DFT results

Q: What does r2SCAN+rVV10//rev-vdW-DF2 give for the reaction Ir(CH2CHCH2)(CO)3* → Ir(CO)3* + CH2CHCH2* on Ir(111) precovered with 7.4 O per nm² (1.61 nm² cell) (remark: the same calculation in rev-vdW-DF2 missed its lab check on clean surfaces' barriers; the barrier may be far too high, as the path may not begin at the reactant's lowest pose; a lower path, on which other bonds change too, may exist)?
A: The Ea,app (from the gas-phase reactant) is -1.73 eV and the ETS(covered) − ETS(clean), both relative to the gas phase is 2.29 eV.